Calculated properties

When O_i in a-InGaZnO4 (quench rate 270 K/ps) (site stable as a peroxide at charge 0, O coordinated by Ga (1.98 Å) and Ga (2.12 Å), its partner O by In (2.09 Å) and In (2.22 Å), with EF at the CBM and the chemical potential taken from ½O2) is calculated with HSE06 hybrid DFT (remark: a learned potential made the glass; not checked against measurements, and a related check on crystals missed; one site in one model; includes a lasting rearrangement of the glass), the formation energy of the defect in the -2 charge state is -1.75 eV.
We ran DFT (PBEsol) on the band of the Hf-O stretch of OH bonded to two Hf (mixed with the bend of OH bonded to two Hf; the higher in wavenumber of 2 such; one mode per cell) at the reacting site before the step O-H* + O-Hf(OH)3* → (O)2Hf(OH)2* + H2O (earlier: HfCl4 binds at O-H and loses Cl as HCl, then H2O replaces the grafted group's Cl with OH, releasing HCl (three times)) on hydroxylated monoclinic HfO2(-111), with 2.3 terminal OH and 2.3 bridging OH per nm² (1.3 nm² cell) and found that its mean internuclear distance r of the bonds taking part in the stretch is 2.077 angstrom.